Simulation summary

[RPBE//rev-vdW-DF2] CH2C(O)O_ads on ruthenium (10-11) (remark: the same calculation in rev-vdW-DF2 missed its lab check): ΔE_form with CH4, H2O and H2 gases as the energy reference = 2.83 eV
[HSE06 (relaxed in HSE06)] nitrogen substituting for oxygen in amorphous indium gallium zinc oxide (In:Ga:Zn = 1:4:1), O site with initial bond lengths O–Ga 1.85, 1.90, 2.13 Å and O–Zn 2.20 Å, Fermi level at the CBM, chemical potentials from ½N2 and ½O2 (remark: a learned potential made the glass; not checked against measurements, and a related check on crystals missed; one site in one model): defect formation energy E^f[X^q] for q = 0 = 4.72 eV, defect formation energy E^f[X^q] for q = -1 = 3.57 eV
[r²SCAN+rVV10//rev-vdW-DF2] SiN(C(CH3)(NCH(CH3)2))(CH(CH3)2)/Co(0001) adsorption system (remark: the same calculation in rev-vdW-DF2 missed its lab check; its magnetic state may differ from rev-vdW-DF2's): formation energy relative to CH4(g), NH3(g), SiH4(g) and H2(g) = 5.47 eV
[RPBE//rev-vdW-DF2] CCHC(C)O adsorbed on Mo(110) (remark: the same calculation in rev-vdW-DF2 missed its lab check): ΔE_form with CH4, H2O and H2 gases as the energy reference = 5.15 eV
[optB88-vdW//rev-vdW-DF2] SiI2CH3 adsorbed on Si-terminated ZrSi2(021) (axes c < a < b) (remark: the same calculation in rev-vdW-DF2 missed its lab check): formation energy relative to CH4(g), SiH4(g), HI(g) and H2(g) = -2.69 eV
[DD-PBE0] N_O in amorphous In-Ga oxide (In:Ga = 1:1), on a fourfold O site with Ga (1.82, 2.01 Å) and In (2.16, 2.20 Å) neighbors in the pristine host, Fermi energy at the conduction band edge, with respect to ½N2 and ½O2 (remark: a learned potential made the glass; not checked against measurements, and a related check on crystals missed; one site in one model): defect formation energy E^f[X^q] for q = +1 = 4.80 eV
[RPBE//rev-vdW-DF2] Ta(HCl)(NH) adsorbed on the N termination of epsilon-TaN(10-11) (remark: the same calculation in rev-vdW-DF2 missed its lab check; some starts fell apart, so it may be short-lived): E_f (vs. Ta(s), HCl(g), NH3(g), H2(g)) = 0.05 eV
[rev-vdW-DF2] CHCN/HfN(100) with mixed Hf/N termination (remark: this method missed its lab check; the program warned about an electronic state): ΔE_form with CH4, NH3 and H2 gases as the energy reference = 2.18 eV